We ran DFT (r2SCAN) on D019 Mg₃Al (remark: doubtful) and found that its density of states within about 0.4 eV of the Fermi level is 0.420 states/eV per atom and its energy of mixing from Mg and Al in the P63/mmc structure is 5.813 meV/atom.
When the RbScO₂ (112̄0) surface [No. 166] (8.0 Å thick layer) is calculated with DFT (LDA), the surface energy is 1.09 J/m2.
We ran PW91 on a C(N) center (next to 3 Nb and 3 Ta) in TaNb₂N₃ [No. 187] (dopant: C, 8.33%) (remark: doubtful) and found that its density of states within about 0.4 eV of the Fermi level is 0.204 states/eV per atom.
We ran DFT (r2SCAN) on the (100) face of lautite (CuAsS) [No. 62] (16.8 Å thick layer) (remark: doubtful: the gap is so narrow that the bands may be crossed or inverted) and found that its calculated band gap is 0.13 eV.